Simulation summary

free-standing (001)-cut slab of Pbca TiO₂ (brookite) containing 2 layers of metal atoms, indexed on a 9.2 × 5.4 × 5.1 Å cell, bare by r2SCAN+rVV10 (remark: not checked against measurements; the film left that phase as it relaxed, and what it became depends on the search; these methods wrongly put other TiO2 phases below rutile) -> energy relative to bulk rutile (P42/mnm) 726.6 meV per cation